DFT results

Calculations on Mn₂BiO₆ [P3̄1m] with DFT (r2SCAN) yield a theoretical density of 6.88 g/cm^3.
With r²SCANh, we obtain for Sr₃MgZr₄As₈O₃₂ [Cm] a theoretical density of 4.21 g/cm^3 and an E_hull (compound itself excluded from the hull) of 39 meV per atom.
Calculations on CsCuPdS5 [P21/m] with r²SCAN+rVV10 yield a theoretical density of 4.22 g/cm^3, an E_hull (compound itself excluded from the hull) of -7 meV per atom and a cohesive energy (E_coh) of 3.65 eV per atom.
Calculations on NbBi₈Sb₇O₃₂ [P1̄] with DFT (r2SCAN) yield a theoretical density of 8.16 g/cm^3, an E_hull (compound itself excluded from the hull) of 3 meV per atom and a cohesive energy (E_coh) of 4.36 eV per atom.